Simulation summary

When tetragonal La10Ag8ZnCu (I4/mmm, #139) is calculated with GGA-PBEsol, the formation energy is -0.2 eV per atom.
When ZrNb2Si2C5 (P3m1) is calculated with LDA (remark: doubtful: it includes the strain energy of another functional's geometry), the formation energy is 0.1 eV per atom.